Computed values

compound; system; functional; remark; result
the gas-phase dissociative ionization e⁻ + LaCl3(NHMe2) → LaCl3⁺ + HNMe2 + 2 e⁻; -; r2SCAN-D4//ωB97X-D3(BJ); not checked against measurements; thermochemical threshold E_th(0 K) 11.26 eV
amorphous SiO2 with 4.1 OH per nm²; "reaction O-[C4H12NSi]* + Hf(NEtMe)4 → O-Hf(NEtMe)3* + [C4H12NSi]NEtMe (Hf(NEtMe)4 = tetrakis(ethylmethylamido)hafnium) at a full inhibitor layer of bis(dimethylamino)dimethylsilane (bound by SiMe2(NMe2)2 + H* → SiC4H12N* + C2H7N; 2.1 per nm²), less one molecule per cell,, 1.45 nm² cell"; r2SCAN+rVV10; "one patch of a glass that a learned potential made; the reference layer relaxed to a lower form; the slab has a lower form"; "Bader charge on the reacting O atom in the transition state -1.68 e; Bader charge on the reacting Si atom in the transition state 3.04 e; Bader charge on the reacting Hf atom in the transition state 2.46 e; Bader charge on the reacting N atom in the transition state -1.23 e"